Task: estimate the rev-vdW-DF2 result for adsorbed HCp on the (110) surface of NiAl terminated by both aluminum and nickel.
Answer: shortest C–Ni bond length between adsorbate and surface 2.08 angstrom, shortest C–Al bond length between adsorbate and surface 2.50 angstrom and longest carbon-carbon bond length in the adsorbate 1.52 angstrom

Task: estimate the r2SCAN+rVV10 result for a 2-atom W cluster on β-Si3N4(10-10) with 4.5 NH2 and 4.5 NH per nm² (lowest heaped or upright form) (remark: may include a change of the surface itself).
Answer: minimum intra-cluster W-W bond length 2.12 angstrom, shortest distance to a surface N atom 2.37 angstrom, Bader net charge on the supported cluster (positive = electron-deficient) 0.04 e, net Hirshfeld spin moment of the cluster 0.4 Bohr magnetons and metal–support adhesion energy of the whole cluster, with the free cluster held in its adsorbed shape (positive if bound) 2.28 eV

Task: estimate the RPBE//PBE0-D3(BJ) result for the gas-phase reaction Si(CH3)3(N(CH3)2) → Si(CH2)(CH3)(N(CH3)2) + CH4 (remark: not checked against measurements).
Answer: reaction enthalpy ΔrH at T = 298 K 161.5 kJ/mol

Q: What does HSE06 give for interstitial H near the SiO₂/Si₀.₇₅Ge₀.₂₅(110) interface, with the Si₀.₇₅Ge₀.₂₅ strained to Si (0.6 Å into the Si0.75Ge0.25 from interface 2, bonded to 2 Si at charge +1, bonded to 1 Si at charge -1, Fermi level at the VBM of Si0.75Ge0.25, against H2 molecules) (remark: one site in one model; not checked against measurements)?
A: The formation energy, charge state +1 is 0.91 eV, the formation energy, charge state 0 is 1.52 eV and the formation energy, charge state -1 is 1.81 eV.

Q: What does HSE06 on r2SCAN geometries give for a Ga atom (neighbours O at 1.83, 1.87 and 1.91 Å; H at 1.53 Å; nearest metal Ga at 3.13 Å; 1.53 Å from the defect) at an O vacancy holding one H (charge -1; as H on metal; the missing O was bonded to 1 In, 2 Ga and 1 Zn; nearest metals Ga at 1.6 Å, In at 1.8 Å, Ga at 2.1 Å, Zn at 2.6 Å and Zn at 3.6 Å) in amorphous In-Ga-Zn oxide (In:Ga:Zn = 1:2:1) (remark: such values missed their lab check; a learned potential made the glass; metals trap two of the electrons, and in HSE06 such forms are almost never as stable as charge +1)?
A: The ⁷¹Ga C_Q is -29.5 MHz and the electric field gradient asymmetry parameter is 0.20.

Q: What does HSE06 (partly with r2SCAN force constants) + T-matrix and Boltzmann transport give for Mo_Al in aluminum nitride (1 × 10^20 defects per cm^3, each with charge +1 and 2 unpaired electrons, no scattering by free carriers, mean over crystal directions) (remark: the same calculation in r2SCAN missed its lab check on dopants that give free carriers; leaves out scattering by the defect's spin or reorientation)?
A: The lattice thermal conductivity at 300 K with defect scattering from the mass difference only is 157 W/m-K.

Q: What does LAK ΔSCF on r2SCAN geometries give for an In atom (with a share of the trapped electrons; neighbours O at 2.12, 2.15, 2.26 and 2.29 Å; nearest metal Zn at 2.99 Å; 2.86 Å from the defect) at interstitial H (charge -1; as a hydroxyl; nearest metals Zn at 2.6 Å, Zn at 2.7 Å, In at 2.7 Å, In at 2.9 Å and Zn at 3.4 Å) in a-InGaZnO₄ (remark: not checked against measurements; a learned potential made the glass; it may ionize in a larger cell; metals trap two of the electrons, and in HSE06 such forms are almost never as stable as charge +1; without the cell's charged background, about 0.2 eV higher per unit of positive charge)?
A: The EB(In 3d) − ⟨EB(In 3d, defect-free film)⟩ is -0.79 eV.

Task: estimate the harmonic transition-state theory on r2SCAN+rVV10//rev-vdW-DF2 result for the step in which adsorbed Ir(CH₂CHCH₂)(CO)₃ and adsorbed O react to give adsorbed Ir(CO)₃ and adsorbed CH₂CH(CH₂)O on Ir(111) (remark: the same calculation in rev-vdW-DF2 missed its lab check on barriers; the saddle is only one stage's, and another may be higher; the barrier may be far too high, as the path may not begin at the reactant's lowest pose; DFT didn't follow the whole path).
Answer: base-10 logarithm of the per-site reverse rate constant in s⁻¹ at 300 °C and unit coverages -10.3

Task: estimate the ωB97M-V without VV10//ωB97X-D3(BJ) result for gaseous AsF3 (name: arsenic trifluoride).
Answer: μ_tot 2.67 D

Q: What does scalar-relativistic CCSD(T) give for an isolated pair of neutral Ca and Rb atoms (lowest electronic state found, relative to the separate atoms) (remark: not checked against measurements)?
A: The interaction energy ΔE_int at 1.5 Å is 27.37 eV, the interaction energy ΔE_int at 1.6 Å is 20.32 eV, the interaction energy ΔE_int at 1.8 Å is 11.60 eV, the interaction energy ΔE_int at 2 Å is 6.838 eV, the interaction energy ΔE_int at 2.2 Å is 4.407 eV and the interaction energy ΔE_int at 2.4 Å is 2.978 eV.

Task: estimate the transition-state theory on optB88-vdW//r2SCAN+rVV10 result for bis(tert-butylimido)bis(dimethylamido)molybdenum adsorbed on a full inhibitor layer of aniline (bound by aniline → C6H6N* + ½ H2; 2.6 per nm²) on Mo(110) (clean surface) (1.54 nm² slab cell, gas phase at 10 Pa) (remark: not checked against measurements; with estimated vibrations).
Answer: log10 of the equilibrium site occupancy (fraction of sites) by the intact molecule at 250 °C, neglecting reactions -6.2

Q: What does r2SCAN give for an O atom (bonded to 2 In, 1 Ga and 1 Zn; 2.76 Å from the defect) at interstitial H (charge +1; as a hydroxyl; nearest metals Zn at 2.2 Å, Zn at 2.6 Å, In at 2.6 Å, In at 2.7 Å and In at 2.8 Å) in In-Ga-Zn oxide (amorphous, 4:2:3 metal atomic ratio) (remark: not checked against measurements; a learned potential made the glass; without the cell's charged background, about 0.2 eV higher per unit of positive charge; with the core hole its sign may differ)?
A: The O 1s binding energy shift without final-state effects, relative to the O average in the defect-free film is -0.32 eV and the initial-state oxygen 1s core-electron binding energy minus that of the same atom without the defect is -0.05 eV.

Q: What does LAK on r2SCAN geometries give for an O atom (bonded to 1 In and 2 Zn at 1.91 to 2.10 Å) in In-Ga-Zn oxide (amorphous, 3:1:1 metal atomic ratio) (no defects, quench #3) (remark: such values missed their lab check; a learned potential made the glass)?
A: The C_Q(¹⁷O) is 4.69 MHz.

Task: estimate the HSE06 result for (Nb_MoV_Se) pair in suspended monolayer 2H-MoSe₂ (remark: such sites, shapes and spins missed their lab check).
Answer: total spin moment, charge state -2 1 Bohr magnetons, shortest Nb–Se interatomic distance at charge -2 2.55 angstrom and Bader partial charge on the Nb atom, cell charge -2 1.38 e

Q: What does harmonic transition-state theory on rev-vdW-DF2 give for the reaction cyclo[CH(SiCl2)CHCHCHCH]* → (Cp)* + SiCl2* on Sc/Si-terminated ScSi(010) (axes c < a < b) (remark: this method missed its lab check on barriers; the saddle is mainly another motion than the bond's breaking; further bonds break past the saddle)?
A: The base-10 logarithm of the per-site reverse rate constant in s⁻¹ at 300 °C and unit coverages is -1.8.

Q: What does CCSD(T)//PBE0-D3(BJ) give for the gas-phase reaction AsF3 + H2O → AsF2(OH) + HF (remark: not checked against measurements; the barrier from the reactants' complex may be much higher)?
A: The ΔH^‡ at 298 K for one step, referenced to isolated reactants is 81.5 kJ/mol.

Task: estimate the r2SCAN on r2SCAN+rVV10 geometries result for one triplet O2 molecule in SiO₂ (amorphous) (lowest-energy site in one cell, centered 3.03 Å from the nearest atom of the pristine glass, shortest O–O contact 3.00 Å) (remark: not checked against measurements; a learned potential made the glass; the search can miss sites where the gas takes an electron or reacts).
Answer: E_sol (vs. free gas, < 0 if bound) -0.07 eV

Task: estimate the harmonic transition-state theory on RPBE//rev-vdW-DF2 result for the SiO(a) → O(a) + Si(a) dissociation step on the Al-terminated RuAl(100) facet.
Answer: log10 of the rate constant of the forward reaction in s⁻¹ at 200 °C 2.4, log10 of the rate constant of the forward reaction in s⁻¹ at 300 °C 4.3, log10 of the rate constant of the forward reaction in s⁻¹ at 400 °C 5.6, base-10 logarithm of the per-site reverse rate constant in s⁻¹ at 300 °C and unit coverages 3.7 and log10 of the reactive sticking coefficient at 300 °C 0.0

Task: estimate the PBEsol on HSE06 geometries result for N_O in anatase titanium dioxide (net charge 0, spin state S = 1/2, defect symmetry ~C2v) (remark: this charge is never the stable one).
Answer: total spin population on the N atoms 0.72 electrons, total spin population on the O atoms 0.30 electrons and total spin population on the Ti atoms -0.02 electrons

Q: What does LC-ωPBE-D3(BJ)/SMD//B3LYP-D4 give for the aqueous reaction of OH⁻ with the borosilicate glass model cluster Si(OH)₃-OB(OH)₃⁻ to break the Si-O bond (3 extra explicit H2O, [etchant] = 1 M, associative pathway) (remark: this method missed its lab check; the change with temperature is unreliable; continuum solvation is poor at so high a charge)?
A: The log10 of the Eyring rate constant per bond (s⁻¹) at 80 °C and 1 M etchant is 0.7.

Q: What does TASK on r2SCAN geometries give for Zr-substituted beta-Ga₂O₃ (C2/m, Ga-site fraction 2.5%, dopant concentration 9.5×10²⁰ cm⁻³) (r2SCAN cell dimensions of the dopant-free crystal, periodic neutral dopants on 6-coordinate sites with O ligands, spin-orbit effects excluded) (remark: not checked against measurements)?
A: The calculated undoped host band gap is 4.059 eV.

Task: estimate the r2SCAN+rVV10 on rev-vdW-DF2 geometries result for an ordered monolayer of the thiol C11H24OS (R-SH → RS* + ½ H2, R = 11-hydroxyundecyl) on adsorbate-free W(110) surface (molecules packed at 3.54 per nm², 1 to a cell) (remark: not checked against measurements).
Answer: ΔE_rxn per molecule (vs uncoated surface + gas, negative if favourable) -3.56 eV and work function of the bare surface 5.01 eV

Task: estimate the r2SCAN result for Siᵢ in hexagonal palladium silicide in P6̄2m (remark: not checked against measurements; a lower path may exist; the crystal distorts easily, so it may depend on the cell).
Answer: migration volume in the basal plane 6.3 Å³ and unstable-mode frequency (magnitude) at the saddle point for a jump in the ab plane 0.3 THz

Task: estimate the HSE06 result for C_O in cassiterite (tin dioxide) (charge -1, spin 1/2, about C2v symmetry, nucleus: Sn with 6 O at 2.03 to 2.07 Å, 4.85 Å from the atom with the most spin, mean of 4 alike).
Answer: integrated spin magnetization in the atom's Voronoi volume 0.001 electrons and site-projected net spin of p character (PAW sphere) 0.001 electrons